Within DFT (r2SCAN), Y3Ni6Si2 (Im-3m, cubic) (remark: metallic, and in good metals electrons carry most of the heat) is found to have a bulk over shear modulus of 1.76, a longitudinal sound speed of 5.80 km/s, a transverse sound speed of 3.29 km/s, a mean sound speed of 3.66 km/s, a Debye temperature of 441 K and a minimum lattice thermal conductivity of 1.1 W/(m K). Within DFT (r2SCAN), LaRh6Sb4 (P-6m2, hexagonal) (remark: metallic, and in good metals electrons carry most of the heat) is found to have a bulk over shear modulus of 3.23, a longitudinal sound speed of 4.76 km/s, a transverse sound speed of 2.23 km/s, a mean sound speed of 2.51 km/s, a Debye temperature of 282 K and a minimum lattice thermal conductivity of 0.73 W/(m K). Within DFT (r2SCAN), Cr3CoIr4 (I4/mmm, tetragonal) (remark: metallic, and in good metals electrons carry most of the heat) is found to have a bulk over shear modulus of 1.51, a longitudinal sound speed of 5.50 km/s, a transverse sound speed of 3.26 km/s, a mean sound speed of 3.62 km/s, a Debye temperature of 454 K and a minimum lattice thermal conductivity of 1.2 W/(m K). Within DFT (r2SCAN), ZnGa3ON3 (P1, triclinic) is found to have a bulk over shear modulus of 2.00, a longitudinal sound speed of 6.87 km/s, a transverse sound speed of 3.76 km/s, a mean sound speed of 4.19 km/s, a Debye temperature of 552 K and a minimum lattice thermal conductivity of 1.6 W/(m K). Within r²SCAN+rVV10, ScSe2S (Cmcm) (remark: metallic, and in good metals electrons carry most of the heat) is found to have a bulk over shear modulus of 1.93, a longitudinal sound speed of 4.67 km/s, a transverse sound speed of 2.58 km/s, a mean sound speed of 2.88 km/s, a Debye temperature of 315 K and a minimum lattice thermal conductivity of 0.74 W/(m K). Within DFT (r2SCAN), Pt2InBi2 (P21/m, monoclinic) (remark: metallic, and in good metals electrons carry most of the heat) is found to have a bulk over shear modulus of 4.19, a longitudinal sound speed of 2.73 km/s, a transverse sound speed of 1.16 km/s, a mean sound speed of 1.31 km/s, a Debye temperature of 133 K and a minimum lattice thermal conductivity of 0.33 W/(m K). Ca2Rh5Ga4 (Fmmm, orthorhombic) was studied in DFT (r2SCAN) (remark: metallic, and in good metals electrons carry most of the heat), where its bulk over shear modulus equals 2.65, its longitudinal sound speed equals 4.83 km/s, its transverse sound speed equals 2.42 km/s, its mean sound speed equals 2.71 km/s, its Debye temperature equals 307 K and its minimum lattice thermal conductivity equals 0.78 W/(m K). C10H12MnN2O6 (C2/c, monoclinic) was studied in r²SCAN+rVV10, where its bulk over shear modulus equals 2.17, its longitudinal sound speed equals 4.52 km/s, its transverse sound speed equals 2.42 km/s, its mean sound speed equals 2.70 km/s, its Debye temperature equals 398 K and its minimum lattice thermal conductivity equals 1.3 W/(m K).